{"compound": "MgN₃ScSn", "space_group": "#9", "method": "DD-RSH-CAM", "calculated largest eigenvalue gap in the neighborhood of the Fermi level [eV]": 3.863, "calculated highest occupied to lowest unoccupied eigenvalue gap [eV]": 3.863}
{"compound": "In7P6Sb", "space_group": "R3m", "system": "neutral Sb interstitial, 42-atom cell, from the pure elements", "method": "r²SCAN", "formation enthalpy [eV]": 2.9}
{"compound": "Ge₄SiSn₃", "space_group": "#25", "method": "r²SCAN", "electronic DOS in a window of about ±0.4 eV centered on the Fermi energy [states/eV per atom]": 0.070}
{"compound": "hexagonal SZn", "system": "C replacing Zn, site fraction 1/24", "method": "revM06", "calculated highest occupied to lowest unoccupied eigenvalue gap [eV]": 2.888}
{"compound": "GeIr₆Zn₅", "space_group": "#65", "system": "(010)-oriented surface, film 12.7 angstroms in thickness", "method": "HSEsol", "electronic DOS in a window of about ±0.2 eV centered on the Fermi energy [states/eV per atom]": 0.297}
{"compound": "Ag₃Au₄Pd", "system": "(100) film, approximately 10 Å in thickness, {110}-oriented with respect to the parent tetragonal axes", "method": "optPBE-vdW", "WF [eV]": 5.0}
{"compound": "BaIn", "space_group": "#63", "system": "(001)-oriented surface, film 8.2 angstroms in thickness", "method": "mTASK", "electronic DOS in a window of about ±0.2 eV centered on the Fermi energy [states/eV per atom]": 0.466}
{"compound": "CdHgTe2", "space_group": "P3m1", "system": "(11-20) surface, 6.9 Å film", "method": "HSE", "calculated direct gap Eg,dir [eV]": 2.103}
{"compound": "CaPbS₂", "space_group": "#123", "method": "MS0", "cell volume per atom [Å³ per atom]": 25}
{"compound": "Mo₂S₂SeTe", "space_group": "#6", "system": "sheet, 1 ML", "method": "TASK", "remark": "doubtful", "ionisation energy [eV]": 5.1}
{"compound": "Ag₂Cl₃Rb", "system": "(010) film, ca. 8 Å thick, in the ordered crystal's own setting, outermost Ag sites occupied by Cu", "method": "r²SCAN", "calculated energy gap [eV]": 1.1}
{"compound": "Ag₃La₄Pd", "space_group": "#123", "system": "Zn replacing Pd, site fraction 1/4", "method": "GGA-PBEsol", "electronic DOS in a window of about ±0.4 eV centered on the Fermi energy [states/eV per atom]": 0.979}